Simulation summary

When monoclinic ordered In0.5Ga0.5AlO3 in C2/c is calculated with DFT-PBEsol, the frequency of the lowest Γ-point optical mode (negative values denote imaginary frequencies) is 54.08 cm⁻¹.
We ran PET-OMAD-S (machine-learned potential) on orthorhombic Au3Y2La3 in Immm and found that its frequency of the lowest Γ-point optical mode (negative values denote imaginary frequencies) is -26.70 cm⁻¹.
When tetragonal Cu4Pd4Mn in I4/mmm is calculated with DFT-PBEsol, the frequency of the lowest Γ-point optical mode (negative values denote imaginary frequencies) is 117.7 cm⁻¹.
When orthorhombic W3Ta in Immm is calculated with DFT-PBEsol, the frequency of the lowest Γ-point optical mode (negative values denote imaginary frequencies) is 147.2 cm⁻¹.
We ran DFT-PBEsol on SrMgPd in Pnma and found that its frequency of the lowest Γ-point optical mode (negative values denote imaginary frequencies) is 62.90 cm⁻¹.
When rhombohedral MoW2Ta2 in R-3m is calculated with EAM (force field), the frequency of the lowest Γ-point optical mode (negative values denote imaginary frequencies) is 127.1 cm⁻¹.
When Fe4Al3 in I4/mmm is calculated with DFT-PBEsol, the frequency of the lowest Γ-point optical mode (negative values denote imaginary frequencies) is 132.0 cm⁻¹.
When tetragonal Pd3Pt5 in P4/mmm is calculated with EAM (force field), the frequency of the lowest Γ-point optical mode (negative values denote imaginary frequencies) is 40.97 cm⁻¹.
We ran SevenNet-l3i5 (machine-learned potential) on monoclinic CrTi2HfC4 in C2/m and found that its frequency of the lowest Γ-point optical mode (negative values denote imaginary frequencies) is 135.6 cm⁻¹.
When cubic Ni4PdS8 in F-43m is calculated with PET-OMat-S (machine-learned potential), the frequency of the lowest Γ-point optical mode (negative values denote imaginary frequencies) is 105.0 cm⁻¹.
When Ba5Sr4Mg in P4/mmm is calculated with DFT-PBEsol, the frequency of the lowest Γ-point optical mode (negative values denote imaginary frequencies) is 21.48 cm⁻¹.
When TiRhAs in P-62m is calculated with DFT-PBEsol, the frequency of the lowest Γ-point optical mode (negative values denote imaginary frequencies) is 79.08 cm⁻¹.
When monoclinic Pd5Pt2 in C2/m is calculated with DFT-PBEsol, the frequency of the lowest Γ-point optical mode (negative values denote imaginary frequencies) is 90.44 cm⁻¹.
We ran SevenNet-0 (machine-learned potential) on cubic AlCaF6 in Fm-3m and found that its frequency of the lowest Γ-point optical mode (negative values denote imaginary frequencies) is -50.81 cm⁻¹.
We ran MEAM (force field) on Co2Ni3Al2 in C2/m and found that its frequency of the lowest Γ-point optical mode (negative values denote imaginary frequencies) is 149.2 cm⁻¹.
We ran MACE-MPA-0 (machine-learned potential) on Sn3As2S6 in P-3 and found that its frequency of the lowest Γ-point optical mode (negative values denote imaginary frequencies) is 37.54 cm⁻¹.
When hexagonal AlAuNb in P6_3/mmc is calculated with MACE-MPA-0 (machine-learned potential), the frequency of the lowest Γ-point optical mode (negative values denote imaginary frequencies) is 82.21 cm⁻¹.
We ran DFT-PBEsol on orthorhombic Cu3AsTe4 in Pmn2_1 and found that its frequency of the lowest Γ-point optical mode (negative values denote imaginary frequencies) is 35.94 cm⁻¹.
When cubic YKFr2Br6 in Fm-3m is calculated with PET-MAD-S 1.6+D3(BJ) (machine-learned potential), the frequency of the lowest Γ-point optical mode (negative values denote imaginary frequencies) is 10.26 cm⁻¹.
When BiInSb2Se6 in Cm is calculated with rVV10, the frequency of the lowest Γ-point optical mode (negative values denote imaginary frequencies) is 41.93 cm⁻¹.
When tetragonal AlPtY2 in P4/mmm is calculated with DFT-PBEsol, the frequency of the lowest Γ-point optical mode (negative values denote imaginary frequencies) is 79.30 cm⁻¹.
When BaPt4In6 in I-42m is calculated with PET-MAD-S 1.6 (machine-learned potential), the frequency of the lowest Γ-point optical mode (negative values denote imaginary frequencies) is 46.68 cm⁻¹.
When tetragonal InCu3Se4 in I-42m is calculated with SevenNet-0 (machine-learned potential), the frequency of the lowest Γ-point optical mode (negative values denote imaginary frequencies) is 54.93 cm⁻¹.
When Zr2TaSnSe8 in Pm is calculated with rVV10, the frequency of the lowest Γ-point optical mode (negative values denote imaginary frequencies) is -80.65 cm⁻¹.
We ran MEAM (force field) on tetragonal VTi in P4/nmm and found that its frequency of the lowest Γ-point optical mode (negative values denote imaginary frequencies) is 199.9 cm⁻¹.
When tetragonal CuGeP2 in I-42d is calculated with DFT-PBEsol, the frequency of the lowest Γ-point optical mode (negative values denote imaginary frequencies) is 97.34 cm⁻¹.
When rhombohedral PdY2Se in R-3m is calculated with SevenNet-l3i5 (machine-learned potential), the frequency of the lowest Γ-point optical mode (negative values denote imaginary frequencies) is 77.55 cm⁻¹.
We ran PET-OMat-S+D3(BJ) (machine-learned potential) on rhombohedral ZrSHBr in R3m and found that its frequency of the lowest Γ-point optical mode (negative values denote imaginary frequencies) is 139.1 cm⁻¹.
We ran PET-MAD-S 1.6+D3(BJ) (machine-learned potential) on orthorhombic MoSeTe in Pnnm and found that its frequency of the lowest Γ-point optical mode (negative values denote imaginary frequencies) is 20.73 cm⁻¹.
When Fe3Pt2Ni in P4/mmm is calculated with EAM (force field), the frequency of the lowest Γ-point optical mode (negative values denote imaginary frequencies) is 69.29 cm⁻¹.
We ran EAM (force field) on Ti2MoFe in P4/mmm and found that its frequency of the lowest Γ-point optical mode (negative values denote imaginary frequencies) is 163.3 cm⁻¹.
We ran DFT-PBEsol on monoclinic MoTa3N4 in P2/m and found that its frequency of the lowest Γ-point optical mode (negative values denote imaginary frequencies) is 121.0 cm⁻¹.